Calculated properties

## InGaSSe (Cm, #8)
PBE+D3(BJ) results
hole mass (harmonic mean over directions): 0.241 m_e

## Ga4AlP5 (R3m, #160)
AM05 results
hole mass (harmonic mean over directions): 0.230 m_e